Simulation summary

Within r2SCAN ΔSCF on r2SCAN+rVV10 geometries, a surface Al atom (bonded to 5 O, and to F of the adsorbate; 2.1 Å below the adsorbate-free surface's top heavy atom) beside intact adsorbed CH2F2 on amorphous Al₂O₃ with a surface OH density of 7.2 nm⁻² (at a coverage of 0.90/nm²) (remark: its lab check passed, but had no case like this; one small patch, and a learned potential made the glass; the surface is metastable, as it has a lower form) is found to have an Al 2p3/2 chemical shift referenced to the substrate's own Al 2p3/2 line of 0.91 eV, an initial-state contribution to the Al 2p3/2 core-level shift relative to the substrate peak of 0.70 eV and an Al 2p3/2 core-level shift from the substrate line (final-state part only) of 0.21 eV.